Simulation summary

protonation of adsorbed acac by CH₃OH* to form Hacac* and CH₃O* on Ru(101̄1), Hacac: acetylacetone (enol), acac: acetylacetonate by RPBE//rev-vdW-DF2 (remark: not checked against measurements) -> reaction energy (each species adsorbed separately) 0.03 eV